| Formula | Case | Theory | Remark | Theoretical doping-induced band gap change between the host-like band edges [eV] |
|---|---|---|---|---|
| cerium-doped c-SrTiO₃ (Pm-3m) (Ce on 6.25% of Ti sites, 1.0×10²¹ Ce atoms per cm³) | periodic dopants in charge state q = 0, undoped lattice parameters from r2SCAN, w/o SOC | LAK on r²SCAN geometries | the same calculation in HSE06 missed its lab check; forms that distort the whole host were lower | 0.097 |
| Fd-3m diamond containing 1.4×10²¹ cm⁻³ of substitutional Sb (0.781% of all C sites) | periodic dopants in charge state q = 0, undoped lattice parameters from r2SCAN, w/o SOC | r2SCAN meta-GGA | the same calculation in HSE06 missed its lab check | -0.182 |